| formula | symmetry | theory | result |
|---|---|---|---|
| LiScZn2O4 | P4/mmm | PBE | ΔEf -1.8 eV per atom |
| MgSiNSb | P3m1 | TASK | mh* (harmonic average over directions) 0.228 m0 |